DFT results

[rSCAN] CsHSe [P21/m] (remark: doubtful: it includes the strain energy of another functional's geometry): formation energy = -0.8 eV/atom [expt.: CsHSe (Pm-3m): formation enthalpy -36.7 kcal/mol (298 K)]
[rev-vdW-DF2] Cs3AuI2 [I4/mmm]: formation energy = -1.3 eV/atom